Simulation summary

* polar o-ZrO2 with 3.12% of the cations replaced by Sr and 1.56% of the O sites left vacant as compensation, -3% biaxial strain relative to the polar phase's (001) plane, lowest-energy orientation for this phase, one Zr31SrO63 SQS cell: r2SCAN+rVV10 average Bader charge of Sr 1.59 e, average Bader charge of Zr 2.68 e, average Bader charge of O -1.34 e
* Sr-doped m-HfO2 (P21/c), 3.12 cat% Sr, with 1.56% compensating O vacancies, +2% biaxial strain relative to the polar phase's (111) plane, lowest-energy orientation for this phase, one Hf31SrO63 SQS cell: r2SCAN+rVV10 average Bader charge of Sr 1.59 e, average Bader charge of Hf 2.71 e, average Bader charge of O -1.36 e
* polar o-Hf0.5Zr0.5O2 with 3.12% of the cations replaced by Sr and 1.56% of the O sites left vacant as compensation, (111) film, biaxial strain ε = +1%, one quasi-random cation arrangement in a Zr16Hf15SrO63 cell: r2SCAN+rVV10 average Bader charge of Sr 1.59 e, average Bader charge of Hf 2.73 e, average Bader charge of Zr 2.69 e, average Bader charge of O -1.36 e